Calculated properties

Task: estimate the HSE06 result for Al substituting for Ga together with added F near the amorphous SiO2/amorphous InGaZnO4 interface (structural model 2) (distance from interface 1 into the amorphous InGaZnO4: 6.4 Å) (remark: one site in one model; the passivant doesn't stay bonded at the defect; includes a wider rearrangement of the stack; this method missed its lab check).
Answer: (+1/-1) charge transition level above the VBM of amorphous InGaZnO4 1.35 eV

Q: What does RPBE//r2SCAN+rVV10 give for the reaction Zr(HCOO)4* → Zr vacancy + Zr(HCOO)4(g) at a top Zr atom (originally bonded to 6 F) on (-111)-oriented β-ZrF4 surface (surface area of 1.80 nm² per cell) (remark: not checked against measurements; a state may be metastable)?
A: The ΔE_des of the etch product is 0.33 eV.

Q: What does HSE06 give for Sc on Hf's site next to Y on Hf's site in HfZrO4 in Pc (polar orthorhombic phase, Hf and Zr in alternate (001) planes, charge -1, spin 1/2, about C1 symmetry, nucleus: O with 1 Hf at 2.08 Å, 1 Sc at 2.19 Å, 1 Zr at 2.22 Å and 1 O at 2.33 Å, 2.33 Å from the atom with the most spin) (remark: this charge is never the stable one)?
A: The isotropic hyperfine interaction with the oxygen-17 nucleus is -56.6 MHz, the anisotropic ¹⁷O hyperfine coupling constant b (A∥ = a + 2b) is -64.7 MHz, the nuclear quadrupole coupling constant of ¹⁷O is -6.01 MHz, the asymmetry parameter η is 0.20, the atomic spin population (Voronoi partitioning) is 0.404 electrons and the l = 0 projected spin population in the atom's PAW sphere is 0.010 electrons.

Task: estimate the r2SCAN result for the P-4m2 phase of GaAlAs2 with cadmium substituted for 6.25% of its aluminum atoms (6.8×10²⁰ dopants per cm³) (ordered alloy, periodically repeated neutral dopants, lattice constants fixed at the undoped r2SCAN values, no SOC) (remark: not checked against measurements).
Answer: doping-induced shift of the lowest sublevel of the split valence band edge -0.589 eV, SW of the lowest VBM sublevel 8 %, shift of the second-lowest VBM sublevel (doped − undoped) 0.118 eV and VBM spectral weight (second split component from the bottom) 90 %

Q: What does r2SCAN+rVV10 give for Ge-doped polar orthorhombic Hf0.25Zr0.75O2 (Pca2₁) with Ge on 3.12% of cation sites (zero stress, single Zr24Hf7GeO64 SQS cell, homogeneous polarization switching with polar and spacer layers interchanged) (remark: this method missed its lab check; another path to the same state is lower; real films switch at far lower fields)?
A: The homogeneous-switching coercive field from the path's steepest slope, forward is 13.8 MV/cm and the backward-switching intrinsic Ec, from the steepest gradient of the energy–polarization path is 14.1 MV/cm.

Task: estimate the HSE06 ΔSCF on r2SCAN geometries result for the O atom (of those within 4 Å) whose 1s level changes most at an O vacancy holding one H (charge +1) in amorphous In-Ga-Zn oxide (In:Ga:Zn = 4:1:1) (remark: not checked against measurements; a learned potential made the glass; without the cell's charged background, about 0.2 eV higher per unit of positive charge; some sites include a lasting rearrangement of the glass).
Answer: O 1s core-level shift (CLS) averaged over the 4 sites with 4 In as bonded neighbours and referenced to the mean O binding energy in the defect-free film 0.20 eV

Q: What does HSE06 ΔSCF on r2SCAN geometries give for a Zn atom (neighbours O at 1.85, 1.89 and 1.98 Å; nearest metal Zn at 2.91 Å; 2.8 Å from the defect) at interstitial H (charge +1; as a hydroxyl; nearest metals Zn at 2.3 Å, In at 2.7 Å, Zn at 2.8 Å, In at 2.9 Å and Zn at 3.0 Å) in amorphous In-Zn-O with In:Zn = 1:2 (remark: not checked against measurements; a learned potential made the glass; includes a lasting rearrangement of the glass; without the cell's charged background, about 0.2 eV higher per unit of positive charge)?
A: The ΔBE(Zn 2p) relative to the Zn mean in the defect-free film is 0.51 eV.

Q: What does ωB97M-V/C-PCM//B3LYP-D4 give for HF2⁻ attack on a Ge(OH)F2-SiH3 cluster representing SiGe with Ge–Si bond rupture in aqueous medium (3 extra explicit H2O, [etchant] = 1 M, associative pathway) (remark: this method missed its lab check; in ωB97M-V/SMD it lies below a neighboring minimum, so is no barrier from that side)?
A: The ΔG‡ of TS2 (Ge–F bond making with H transfer, 25 °C) measured from the separated reactants is 40.6 kJ mol⁻¹.

Task: estimate the LDA result for ZrO2 in the antipolar orthorhombic phase, space group Pbca (No. 61) (in-plane lattice fixed to the polar phase's (101) plane at 0% biaxial strain, most stable orientation of this phase) (remark: not checked against measurements).
Answer: energy above the polar Pca2_1 film -12.1 meV per formula unit

Q: What does LAK on r2SCAN geometries give for an In atom (bonded to 5 O at 2.08 to 2.21 Å) in amorphous phase of In-Ga-Zn-O with 2:1:3 cation stoichiometry (undefected host, quenched structure no. 7) (remark: such values missed their lab check, which had only other elements; a learned potential made the glass)?
A: The ¹¹⁵In nuclear quadrupole coupling constant (C_Q) is 214 MHz.

Task: estimate the r2SCAN result for a Zn atom (bonded to 4 O; 3.50 Å from the defect) at an O vacancy holding one H (charge -1; as H on metal; the missing O was bonded to 2 Ga and 1 Zn; nearest metals Ga at 1.2 Å, Ga at 1.8 Å, Zn at 2.1 Å, Ga at 3.4 Å and Ga at 3.7 Å) in amorphous Ga-Zn oxide (Ga:Zn = 1:1) (remark: not checked against measurements; a learned potential made the glass; metals trap two of the electrons; without the cell's charged background, about 0.2 eV higher per unit of positive charge; with the core hole its sign may differ).
Answer: initial-state contribution to the Zn 1s binding energy shift from the average over Zn atoms in the defect-free film 0.21 eV and initial-state Zn 1s core-level binding energy shift relative to the same atom in the defect-free structure 0.24 eV

Q: What does PBE0-D3(BJ) on r2SCAN+rVV10 geometries give for the reaction Y-O + NH3 → Y-NH2 + H-O of one molecule with one Y-O bond in glassy Y2O3 (at a 2.33 Å bond chosen for low product energy, attacked Y: 7 O, leaving O: 4 Y at 103°, 132° and 139° to the bond) (remark: the same calculation in r2SCAN+rVV10 missed its lab check on reaction energies; a learned potential made the glass; other bonds change too; the search is unsure in glasses with a metal; includes a lasting rearrangement of the glass)?
A: The E(product) − E(empty glass) − E(free molecule) is -0.91 eV.

Task: estimate the rev-vdW-DF2 result for the band of the skeletal bend at Si bonded to three F and Ir (the lower in wavenumber of 2 such; 2 modes per cell) at the reacting site before the step F* + SiF3* → SiF4 (earlier: SiF4 dissociates at its bond to F) on bare (111)-oriented Ir (in-plane cell area of 1.0 nm²) (remark: not checked against measurements).
Answer: integrated IR absorption intensity per cell, polarised along the surface normal 0.0 km/mol

Task: estimate the HSE06 ΔSCF on r2SCAN+rVV10 geometries result for a surface F atom (bonded to Hf; 0.5 Å below the adsorbate-free surface's top heavy atom) beside intact adsorbed trisilylamine on fluorinated m-HfO2(-111) at a coverage of 18.3 F atoms nm⁻² (surface coverage 0.76 nm⁻²) (remark: its lab check passed, but had no case like this; the surface is metastable, as it has a lower form; a bond of the surface opens).
Answer: F 1s binding energy (referenced to the vacuum level of the adsorbate-free surface, calibrated to one measured line) 691.12 eV

Q: What does HSE06 on r2SCAN geometries give for an In atom (bonded to 6 O; 3.56 Å from the defect) at interstitial H (charge +1; as a hydroxyl; nearest metals In at 2.4 Å, In at 2.6 Å, Ga at 3.0 Å, In at 3.1 Å and In at 3.3 Å) in amorphous phase of In-Ga-Zn-O with 3:2:1 cation stoichiometry (remark: such values missed their lab check, which had only other elements; a learned potential made the glass)?
A: The ¹¹⁵In nuclear quadrupole coupling constant (C_Q) is -218 MHz.

Q: What does rev-vdW-DF2 give for the decomposition of surface-bound cyclopentadienyl into an adsorbed CCHCHCHCH ring and one hydrogen adatom on the aluminum-terminated (10-11) face of Ni2Al3 (remark: not checked against measurements)?
A: The ΔrE for separately adsorbed species is 0.04 eV.